Calculated properties

Calculations on La2Zn2PSbO2 (space group P4mm) with HSE06 yield a computed minimum direct energy gap of 0.856 eV. With HSE06, we obtain for LiBSiO4 (space group I-4) an enthalpy of formation of -2.73 eV/atom. Calculations on RbTaSCl4 (space group C2) (-1% biaxial strain in the (010) plane) with PBEsol yield an εs of 7.7. With PET-OMat-S (machine-learned potential), we obtain for PdAg2Ga (space group Fmmm) a polycrystalline shear modulus in the Voigt-Reuss-Hill approximation of 21.03 GPa, a Hill-averaged Young's modulus of 58.95 GPa, a highest Γ-point phonon frequency of the simulation cell of 190.7 cm⁻¹, a νH of 0.402, a speed of sound (longitudinal, polycrystalline) of 3.613 km s⁻¹ and a polycrystalline transverse sound velocity of 1.465 km s⁻¹. Calculations on Mg3Ag2In (space group P4/mmm) with PBEsol yield an enthalpy of formation of -0.20 eV/atom. With HSE12s, we obtain for TiNbCu3Al (space group Amm2) (on the lattice of TiNbRu3Al) a DOS near EF (about ±0.2 eV) of 0.434 states/eV per atom. Calculations on MoPt2-type VPt2 with HSEsol yield a lowest optical phonon frequency at Γ (imaginary shown as negative) of 114.4 cm⁻¹. Calculations on CuAlSnSe4 (space group I-4) ((001) plane strained biaxially by +2%, remaining dimensions unchanged) with r2SCAN yield a lowest optical phonon frequency at Γ (imaginary shown as negative) of 65.54 cm⁻¹. With r2SCAN, we obtain for 4H-SiC ((10-10) in-plane biaxial strain of +0.5%) a lowest optical phonon frequency at Γ (imaginary shown as negative) of 199.7 cm⁻¹, a mean phonon thermal conductivity κph at a temperature of 300 K of 374.3 W/m·K, a phonon thermal conductivity perpendicular to the c-axis at 300 K of 400.3 W/m·K, a lattice thermal conductivity parallel to c (300 K) of 322.4 W/m·K and a direction-averaged lattice contribution to the thermal conductivity at 300 K with every element isotopically pure of 420.0 W/m·K. In the lab, unstrained SiC (4H, P63mc) shows a thermal conductivity of 4.9 W/(cm K), or 490 W/(m K) (298 K, high purity), a thermal conductivity of 471 W/(m K) (single crystal, in the basal plane, 300 K, semi-insulating) and a thermal conductivity of 345 W/(m K) (single crystal, along c, 300 K, semi-insulating). With RPA@r2SCAN, we obtain for CdBePH (space group P3m1) an enthalpy of formation of 0.04 eV/atom. Calculations on ZrZnGa (space group F-43m) (lattice fixed to that of ZrCuGa) with PBEsol yield a mean NN distance of 2.561 angstrom and a Zn-site bond length averaged over the 8 nearest neighbours of 2.561 angstrom. With r2SCAN, we obtain for CaYSeS (space group R3m) (+2.4% shear strain between [0001] and [1-100]) a mean NN distance of 2.795 angstrom, a smallest first-neighbour distance of selenium of 2.860 angstrom and a maximum first-shell bond length around selenium of 2.946 angstrom. With LDA, we obtain for NiSi2 (space group Fm-3m) (+3% uniaxial strain along [110]) a DOS near EF (about ±0.2 eV) of 0.295 states/eV per atom and an average Fermi velocity of 6.684 10⁵ m/s. With HISS, we obtain for K2ZnSnBi2 (space group P3m1) (remark: doubtful: the cell is unstable against strain in DFT) an elastic stiffness c11 of 52.13 GPa, an elastic stiffness c12 of 19.40 GPa, an elastic stiffness c13 of 7.29 GPa, an elastic stiffness c33 of 30.91 GPa and an elastic stiffness c44 of -15.66 GPa. With HSEsol, we obtain for CsNaZn2P2 (space group P-3m1) a computed minimum direct energy gap of 1.472 eV. With HSE06, we obtain for Ti4RhCu (space group Cmmm) (remark: without LO-TO splitting) a highest optical phonon frequency at Γ of 337 cm⁻¹.